crystal	system	theory	remark	result
6-layer WS₂ with AbA BcB CaC AbA BcB CaC stacking	stacking notation starts at the bottom, capitals mark anions	rev-vdW-DF2	not checked against measurements	interlayer distance between the facing atomic planes of layers 1 and 2 from the bottom 3.051 Å; interlayer distance between the facing atomic planes of layers 2 and 3 from the bottom 3.051 Å; interlayer distance between the facing atomic planes of layers 3 and 4 from the bottom 3.050 Å; interlayer distance between the facing atomic planes of layers 4 and 5 from the bottom 3.051 Å; interlayer distance between the facing atomic planes of layers 5 and 6 from the bottom 3.052 Å
5L-MoS₂ (AbA BcB CaC AbA BcB)	stacking notation starts at the bottom, capitals mark anions	LDA	not checked against measurements	interlayer distance between the facing atomic planes of layers 1 and 2 from the bottom 2.889 Å; interlayer distance between the facing atomic planes of layers 2 and 3 from the bottom 2.898 Å; interlayer distance between the facing atomic planes of layers 3 and 4 from the bottom 2.898 Å; interlayer distance between the facing atomic planes of layers 4 and 5 from the bottom 2.890 Å